Relaxed structures from a DFT study of the gas-phase ligand exchange Cu(iPr-amd) + AlI3 → CuI + Al(iPr-amd)I2; iPr-amd: N,N'-diisopropylacetamidinate

They can include metastable forms and fragments. Learned potentials proposed many of the starting structures.

A free molecule (1 Al, 8 C, 17 H, 2 I and 2 N atoms, singlet), relaxed in ωB97X-D3(BJ):
30
pbc="F F F"
Al 1.298 0.842 -0.857
C -1.532 -0.954 0.946
H -2.245 -0.255 1.398
H -1.097 -1.579 1.741
H -2.069 -1.618 0.254
C -0.433 -0.233 0.225
N -0.205 1.078 0.27
C -0.862 2.054 1.124
H -1.949 1.856 1.127
C -0.63 3.437 0.518
H -1.128 4.216 1.115
H 0.449 3.663 0.493
H -1.013 3.482 -0.512
C -0.334 1.968 2.558
H 0.752 2.149 2.57
H -0.822 2.716 3.203
H -0.516 0.972 2.992
N 0.474 -0.831 -0.546
C 0.483 -2.229 -0.944
H 0.068 -2.838 -0.121
C 1.933 -2.651 -1.17
H 2.533 -2.497 -0.261
H 1.994 -3.711 -1.461
H 2.381 -2.049 -1.979
C -0.368 -2.44 -2.199
H -1.413 -2.135 -2.031
H -0.364 -3.498 -2.505
H 0.028 -1.832 -3.028
I 1.106 1.709 -3.162
I 3.481 1.206 0.243

The products' complex (1 Al, 8 C, 1 Cu, 17 H, 3 I and 2 N atoms, singlet), relaxed in ωB97X-D3(BJ):
32
pbc="F F F"
Cu 2.513 -0.227 0.949
C -1.363 -1.02 1.096
H -1.222 -2.095 0.95
H -2.413 -0.753 0.898
H -1.129 -0.783 2.143
C -0.478 -0.223 0.195
N -0.37 1.108 0.231
C -0.941 1.986 1.243
H -1.907 1.563 1.57
C -1.199 3.348 0.604
H -1.64 4.045 1.333
H -1.879 3.26 -0.256
H -0.251 3.786 0.248
C -0.006 2.087 2.451
H 0.955 2.532 2.147
H -0.448 2.721 3.235
H 0.207 1.096 2.88
N 0.307 -0.713 -0.77
C 0.417 -2.108 -1.18
H 0.404 -2.735 -0.273
C 1.773 -2.289 -1.855
H 1.862 -1.622 -2.73
H 1.902 -3.325 -2.2
H 2.589 -2.057 -1.153
C -0.741 -2.495 -2.1
H -0.662 -3.551 -2.404
H -1.712 -2.356 -1.598
H -0.734 -1.869 -3.007
Al 0.806 1.037 -1.226
I 1.973 -1.916 2.582
I 0.186 1.99 -3.397
I 3.2 1.58 -0.606
